Simulation summary

Zr (#194), Ir_i diffusion by PBEsol on r²SCAN geometries (remark: not checked against measurements; a lower path may be missing; activation energies built on it missed their lab check) => migration barrier (in all three dimensions) 0.33 eV
diffusion of the pair of substitutional P and a vacancy on Ni sites in bulk MnP-type NiSi by RPBE (remark: not checked against measurements; the defect's lowest form includes an antisite, and might come apart) => migration barrier 2.04 eV
diffusion of the interstitial N along the Σ5 (310)[001] symmetric tilt grain boundary in CsCl-type RhAl by DFT (PBEsol) (remark: not checked against measurements) => migration barrier (along [001]) 0.32 eV, migration barrier (along [1-30]) 2.13 eV, migration barrier in the easiest direction minus the bulk's 0.20 eV, migration barrier in the easiest direction minus the bulk's, plus the segregation energy -2.41 eV
Ta2N (#162), vacancy-assisted osmium migration, replacing tantalum, with a tantalum-site vacancy as its partner by DFT (r2SCAN) (remark: not checked against measurements; activation energies built on it missed their lab check) => migration barrier (within the (001) plane) 3.43 eV, upper bound on the migration barrier (in all three dimensions) 3.60 eV, top of the highest hop in which the guest moves (above the lowest guest-vacancy pair) 3.22 eV